{"compound": "Li₁₁TiAs₅", "space_group": "Cm", "method": "DFT-r2SCAN", "density [g/cm³]": 2.91, "energy above competing phases [meV/atom]": 12, "cohesive energy [eV/atom]": 2.97}
{"compound": "hexagonal antiperovskite Ba₃SbN", "space_group": "P6₃/mmc", "method": "rev-vdW-DF2", "density [g/cm³]": 5.62, "energy above competing phases [meV/atom]": -129}
{"compound": "VMo₂O₆", "space_group": "P4₂/mnm", "method": "DFT-r2SCAN", "density [g/cm³]": 5.89, "energy above competing phases [meV/atom]": 29, "cohesive energy [eV/atom]": 5.91}
{"compound": "Sc₂Ir₆B", "space_group": "Fm3̄m", "method": "DFT-r2SCAN", "density [g/cm³]": 16.20, "energy above competing phases [meV/atom]": -116, "cohesive energy [eV/atom]": 7.16, "states at Fermi level [per eV per atom]": 0.39}
{"compound": "Heusler ErAu₂In", "method": "DFT-r2SCAN", "density [g/cm³]": 13.69, "energy above competing phases [meV/atom]": -10, "states at Fermi level [per eV per atom]": 0.39}
{"compound": "delafossite copper scandium oxide", "space_group": "R3̄m", "method": "r²SCAN+U", "density [g/cm³]": 4.57, "energy above competing phases [meV/atom]": 3}
{"compound": "CrMnAs₂", "space_group": "Pmn2₁", "method": "OFR2", "density [g/cm³]": 6.93, "states at Fermi level [per eV per atom]": 0.32}
{"compound": "RbCaIBr₂", "space_group": "P4mm", "method": "r²SCAN+rVV10", "density [g/cm³]": 3.48, "energy above competing phases [meV/atom]": 46, "cohesive energy [eV/atom]": 3.53}